First-principles data

a-InGaZnO4 at a low density of 5.53 g/cm³, O atom (bonded to 1 Ga and 2 Zn at 1.81 to 1.93 Å), defect-free, melt-quenched sample 8 by r²SCAN (remark: such values missed their lab check; a learned potential made the glass) → ¹⁷O quadrupolar coupling constant C_Q 4.35 MHz, quadrupole asymmetry parameter η 0.78